{"compound": "Hg4Zn2S3Se3", "space_group": "P3m1", "system": "-0.75% biaxial strain in the (0001) plane", "method": "HSE06", "average volume per atom [Å³ per atom]": 25}
{"compound": "tetragonal Al1 Ga1 N2", "space_group": "#123", "system": "-3% uniaxial strain along [100]", "method": "PET-MAD-S 1.6+D3(BJ) (machine-learned potential)", "direction-averaged lattice contribution to the thermal conductivity at 300 K [W/mK]": 26.70, "κ_L perpendicular to c at 300 K [W/mK]": 28.64, "c-axis phonon thermal conductivity κ_ph at T = 300 K [W/mK]": 22.80, "directionally averaged lattice thermal conductivity at 300 K without isotope scattering [W/mK]": 26.97}